DFT results

CuC2N3 (Cmcm); r2SCAN+D3(BJ); calculated VBM–CBM gap 2.35 eV
SnGe2C3Si2 (P1), under biaxial strain of +2.4% in the (001) plane; HSE; calculated Eg^dir 0.533 eV; E_strained − E_unstrained 13.46 meV atom⁻¹; mean in-plane stress σ∥ (positive = tensile) 6.176 GPa